Computed values

ScCo2Ag (P4/mmm) was studied in PBEsol, where its lowest ω_opt(Γ) (< 0 if imaginary) equals 100.6 1/cm.